Computed values

harmonic transition-state theory on optB88-vdW//rev-vdW-DF2 predicts that the reaction Ti(N(CH3)2)4* + H* → Ti(N(CH3)2)3* + HN(CH3)2* on Si-terminated TiSi(210) (axes b < c < a) (remark: the same calculation in rev-vdW-DF2 missed its lab check on barriers) has a log10(k$_f$/s⁻¹) at 200 °C, per site at unit coverages of 5.6, a log10(k$_f$/s⁻¹) at 300 °C, per site at unit coverages of 6.9, a log10(k$_f$/s⁻¹) at 400 °C, per site at unit coverages of 7.9 and a common logarithm of the rate constant of the back reaction in s⁻¹ per site, at 300 °C and unit coverages of -1.7.